Computed values

| Compound | System | Method | Remark | Result |
|---|---|---|---|---|
| (0001) face of beta-Si3N4 bearing 6.0 NH2 and 6.0 NH species per square nanometre | Si atom (in a molecule with no bond to the surface; bonded to 3 O and C) of intact adsorbed Si(nPr)(OMe)3, coverage 0.67 per nm² | r2SCAN ΔSCF on r2SCAN+rVV10 geometries | its lab check passed, but had no case like this | core-level Si 2p3/2 binding energy (from the vacuum level of the adsorbate-free surface, calibrated to one measured line) 106.65 eV; core-level Si 2p3/2 binding-energy shift (relative to the substrate's own line) 1.98 eV; initial-state part of the Si 2p3/2 shift (relative to the substrate's own line) 1.10 eV; final-state (screening) part of the Si 2p3/2 shift (relative to the substrate's own line) 0.88 eV |
| bare CoSi2(111), ending in a Si-Co-Si trilayer | surface Si atom (bonded to 3 Co and Si, and to Hf of the adsorbate; level with the adsorbate-free surface's top heavy atom) beside intact adsorbed HfI4, coverage 0.91 per nm² | r2SCAN ΔSCF on r2SCAN+rVV10 geometries | its lab check passed, but had no case like this; at best metastable, as a reacted form is lower | core-level Si 2p3/2 binding energy (from the Fermi level, calibrated to one measured line) 98.73 eV; core-level Si 2p3/2 binding-energy shift (relative to the substrate's own line) -0.65 eV; initial-state part of the Si 2p3/2 shift (relative to the substrate's own line) -0.37 eV; final-state (screening) part of the Si 2p3/2 shift (relative to the substrate's own line) -0.28 eV |